| compound | case | theory | intensity-weighted band center in the harmonic approximation [cm⁻¹] | harmonic frequency ω of the deuterated analog (D for H) [cm⁻¹] |
|---|---|---|---|---|
| H-passivated Si(100)-2×1 surface made up of H–Si–Si–H dimers | band of the bend of SiH bonded to three Si (2 modes per cell) at the reacting site before the step Si-H* + Hf(NEtMe)4 → Si-NEtMe* + HfH(NEtMe)3, computational cell 1.2 nm² in area | r2SCAN+rVV10 | 619 | 458 |